First-principles data

1. zirconium nitride (ZrN) in Fm-3m, #225, P trapped at a vacancy of Zr, P coordinated by 1 N, vacancy formation energy included, P from PH3 releasing H2, removed Zr referenced to elemental Zr: r2SCAN+rVV10 on rescaled r2SCAN geometries (remark: not checked against measurements) solution energy without ZPE correction 5.61 eV, heat of solution with the ZPE correction calculated in r2SCAN 5.43 eV
2. hafnium carbide (HfC) in Fm-3m, #225, cadmium dopant on a hafnium site, element-rich limits at μ_i = μ_i(pure element) or where a vacancy formation energy reaches zero, other compounds neglected: RPBE on r2SCAN geometries (remark: not checked against measurements) dissolution energy of Cd from bulk Cd (Hf-rich) 6.19 eV, dissolution energy of Cd from bulk Cd (C-rich) 5.07 eV
3. an extra Nb atom in hydrogenated amorphous silicon carbonitride (SiCN:H) with 39% H, charge +2, Fermi level at mid-gap, mean over cells' lowest sites: DFT-r2SCAN (remark: not checked against measurements; the glass is a bond-switching model; the glass settled further in some cells) E_sol (ref. bulk Nb) 4.00 eV, solution energy relative to an isolated Nb atom -2.42 eV
4. molybdenum disilicide (MoSi2) in I4/mmm, #139, P trapped at a vacancy of Si, P with 5 Mo and 9 Si neighbors, incl. vacancy formation, μ_P from PH3 with H2 released, μ_Si from pure Si: r2SCAN+rVV10 on rescaled r2SCAN geometries (remark: not checked against measurements; vacancy energies converge slowly with the cell's size in this crystal) solution energy without ZPE correction 0.14 eV, heat of solution with the ZPE correction calculated in r2SCAN -0.05 eV
5. cobalt monosilicide (CoSi) in P213, #198, Br trapped at a vacancy of Co, Br with 7 Si and 6 Co neighbors, incl. vacancy formation, μ_Br from HBr with H2 released, μ_Co from pure Co: DFT-r2SCAN (remark: not checked against measurements) solution energy without ZPE correction 8.80 eV, solution energy E_sol including zero-point energy 8.80 eV
6. an extra Mo atom in amorphous SiO2 of ordinary density, built by bond switching, charge +1, Fermi level at mid-gap, mean over cells' lowest sites: PBEsol on r2SCAN geometries (remark: not checked against measurements; the glass is a bond-switching model) E_sol (ref. bulk Mo) 5.53 eV, solution energy relative to an isolated Mo atom -1.59 eV
7. palladium silicide (Pd2Si) in P-62m, #189, beryllium dopant on a silicon site, lowest-energy inequivalent site: optB86b-vdW on r2SCAN geometries (remark: not checked against measurements) defect formation energy of dissolved Be, chemical potentials fixed by bulk Be and bulk Si 0.72 eV
8. TaC in Fm-3m, K on Ta's site: DFT-r2SCAN (remark: not checked against measurements) defect formation energy of dissolved K, chemical potentials fixed by bulk K and bulk Ta 6.60 eV
9. GeS2 in the amorphous state, one CO molecule, deepest energy well in a single cell, centered 3.3 Å from the closest atom of the undisturbed matrix, with a closest contact of 3.17 Å between C and S: r2SCAN+rVV10 (remark: not checked against measurements; a learned potential made the glass) solution energy (relative to the free gas, negative if bound) -0.27 eV, ZPE correction to the solution energy 0.03 eV
10. nickel monoaluminide (NiAl) in Pm-3m, #221, chromium dopant on an aluminum site: RPBE on r2SCAN geometries (remark: not checked against measurements) defect formation energy of dissolved Cr, chemical potentials fixed by bulk Cr and bulk Al 1.62 eV
11. an extra W atom in amorphous GeSe, charge +5, Fermi level at mid-gap, mean over cells' lowest sites: PBEsol on r2SCAN geometries (remark: not checked against measurements; a learned potential made the glass) E_sol (ref. bulk W) 2.89 eV, solution energy relative to an isolated W atom -6.25 eV
12. InGaZnO4 in the amorphous state, one Ne atom, deepest energy well in a single cell, centered 2.39 Å from the closest atom of the undisturbed matrix, with a closest contact of 2.47 Å between Ne and Zn: r2SCAN on r2SCAN+rVV10 geometries (remark: not checked against measurements; a learned potential made the glass) solution energy (relative to the free gas, negative if bound) 0.44 eV